First-principles data

1. wurtzite GaN, rhodium replacing gallium, charge -1, spin 3/2, about C3v symmetry, nucleus: Ga with 4 N at 1.95 Å, 5.19 Å from the atom with the most spin: HSE06 (remark: the isotropic part lacks core polarization) gallium-69 contact hyperfine constant 5.10 MHz, b(⁶⁹Ga) (axial hf term, A∥ = a + 2b) 0.45 MHz